First-principles data

Ge₆TeSe₅ [Cm] (-1.2% uniaxial strain along [001]) was studied in MACE-MPA-0 (machine-learned potential), where its volume equals 24.4 Å³ per atom.